DFT results

wurtzite GaN in P63mc, interstitial F, charge +1
functional: DFT-r2SCAN
remark: rough, as an atom is too loosely held to be harmonic; its structure depends on the supercell's size
stretching force constant between F and N (the nearest N): 11.9 eV/Å²
stretching force constant between F and Ga (the nearest Ga): 7.0 eV/Å²
stretching force constant between F and Ga (the 2nd to 3rd nearest Ga): 2.5 eV/Å²
stretching force constant between F and N (the 2nd to 3rd nearest N): 3.2 eV/Å²